Si impurity in a Σ5(001) twist boundary of FCC Rh, dopant on Rh site, 1.38 dopant atoms/nm²
functional: PBEsol + Landauer transport
remark: the same calculation in r2SCAN missed its lab check on pure metals' clean boundaries; may not be converged
specific resistance added to the clean boundary's: 0.011 fΩ m²
specific resistance: 0.432 fΩ m²
mean electron reflection probability: 50.6 %
Landauer conductance per area: 1.170 ×10¹⁵ S/m²

Zn at the Σ5 (310)[001] symmetric tilt grain boundary in fcc Cu, dopant on Cu site, 2.47 dopant atoms/nm²
functional: PBEsol + Landauer transport
remark: the same calculation in r2SCAN missed its lab check on pure metals' clean boundaries; may not be converged
specific resistance added to the clean boundary's: -0.024 fΩ m²
specific resistance: 0.127 fΩ m²
mean electron reflection probability: 12.8 %
Landauer conductance per area: 1.001 ×10¹⁵ S/m²

C54 TiSi₂ (131) twin boundary with B substituting for Si, 2.74 at./nm² of solute, a < b < c
functional: r²SCAN + Landauer transport
remark: this method missed its lab check on pure metals' clean boundaries; may not be converged
specific resistance added to the clean boundary's: -0.050 fΩ m²
specific resistance: 1.90 fΩ m²
mean electron reflection probability: 54.2 %
Landauer conductance per area: 0.2858 ×10¹⁵ S/m²

interstitial-O-containing asymmetric Σ27 GB in bcc Mo, planes (1 4̄ 1)/(1̄1 4̄ 5), misorientation angle 35.4°, site no. 27 of 87 in order of increasing energy from a machine-learning potential, 0.79 solutes per nm²
functional: PBEsol + Landauer transport
remark: the same calculation in r2SCAN missed its lab check on pure metals' clean boundaries
specific resistance added to the clean boundary's: 0.059 fΩ m²
specific resistance: 0.968 fΩ m²
mean electron reflection probability (incident from the (1 -4 1) grain): 55.3 %
mean electron reflection probability (incident from the (-11 -4 5) grain): 54.6 %
Landauer conductance per area: 0.5677 ×10¹⁵ S/m²

interstitial H at the (112)[1-10] symmetric tilt grain boundary in C11b MoSi2, 1.22 solute atoms per nm²
functional: LAK + Landauer transport
remark: the same calculation in r2SCAN missed its lab check on pure metals' clean boundaries; may not be converged; sensitive to the cell, as the crystal has few channels
specific resistance added to the clean boundary's: -3.6 fΩ m²
specific resistance: 12.7 fΩ m²
mean electron reflection probability: 59.7 %
Landauer conductance per area: 0.04688 ×10¹⁵ S/m²

S solute at the (101̄1)[12̄10] STGB in hcp Ru, dopant on Ru site, 1.52 dopant atoms/nm²
functional: r²SCAN + Landauer transport
remark: this method missed its lab check on pure metals' clean boundaries; may not be converged
specific resistance added to the clean boundary's: 0.193 fΩ m²
specific resistance: 0.477 fΩ m²
mean electron reflection probability: 43.7 %
Landauer conductance per area: 0.9149 ×10¹⁵ S/m²

O at the asymmetric 35.4° grain boundary (1 -4 1)/(-11 -4 5) (Σ27) in L12 Al3Sc, lowest arrangement found, 1.88 solute atoms per nm²
functional: PBEsol + Landauer transport
remark: the same calculation in r2SCAN missed its lab check on pure metals' clean boundaries
specific resistance added to the clean boundary's: 0.32 fΩ m²
specific resistance: 2.07 fΩ m²
mean electron reflection probability (incident from the (1 -4 1) grain): 54.7 %
mean electron reflection probability (incident from the (-11 -4 5) grain): 53.8 %
Landauer conductance per area: 0.2623 ×10¹⁵ S/m²

B at the Σ9 (114)[1-10] symmetric tilt grain boundary in bcc W, interstitial, 2.35 solute atoms per nm²
functional: PBEsol + Landauer transport
remark: the same calculation in r2SCAN missed its lab check on pure metals' clean boundaries; may not be converged
specific resistance added to the clean boundary's: -0.060 fΩ m²
specific resistance: 1.17 fΩ m²
mean electron reflection probability: 52.6 %
Landauer conductance per area: 0.4508 ×10¹⁵ S/m²

P substituting for Si at the (110) twin boundary in MnP-type NiSi, 2.94 solute atoms per nm²
functional: PBEsol + Landauer transport
remark: the same calculation in r2SCAN missed its lab check on pure metals' clean boundaries; may not be converged
specific resistance added to the clean boundary's: 0.040 fΩ m²
specific resistance: 1.19 fΩ m²
mean electron reflection probability: 42.3 %
Landauer conductance per area: 0.3560 ×10¹⁵ S/m²

interstitial F at the Σ9 (221)[1-10] symmetric tilt grain boundary in fluorite CoSi2, 0.79 solutes per nm² of boundary
functional: r²SCAN + Landauer transport
remark: this method missed its lab check on pure metals' clean boundaries; the solute changed the boundary's structure; may not be converged
specific resistance added to the clean boundary's: 0.41 fΩ m²
specific resistance: 2.39 fΩ m²
mean electron reflection probability: 66.0 %
Landauer conductance per area: 0.2760 ×10¹⁵ S/m²

interstitial O at the Σ3 (112)[1-10] symmetric tilt grain boundary in CsCl-type NiAl, 1.24 solute atoms per nm²
functional: LAK + Landauer transport
remark: the same calculation in r2SCAN missed its lab check on pure metals' clean boundaries
specific resistance added to the clean boundary's: 0.136 fΩ m²
specific resistance: 0.441 fΩ m²
mean electron reflection probability: 31.6 %
Landauer conductance per area: 0.7154 ×10¹⁵ S/m²

Sc at the Σ5 (210)[001] symmetric tilt grain boundary in fcc Ir, substituting for Ir, 3.03 solute atoms per nm²
functional: PBEsol + spin-orbit coupling + Landauer transport
remark: the same calculation in r2SCAN missed its lab check on pure metals' clean boundaries; may not be converged
specific resistance added to the clean boundary's: 0.174 fΩ m²
specific resistance: 0.670 fΩ m²
mean electron reflection probability: 56.7 %
Landauer conductance per area: 0.8469 ×10¹⁵ S/m²

symmetric Σ5 [001] tilt grain boundary on the (310) plane of CsCl-type RuAl containing P in place of Ru, 3.55 solutes per nm² of boundary
functional: PBEsol + Landauer transport
remark: the same calculation in r2SCAN missed its lab check on pure metals' clean boundaries; the solute changed the boundary's structure; may not be converged
specific resistance added to the clean boundary's: -0.080 fΩ m²
specific resistance: 2.16 fΩ m²
mean electron reflection probability: 74.0 %
Landauer conductance per area: 0.3419 ×10¹⁵ S/m²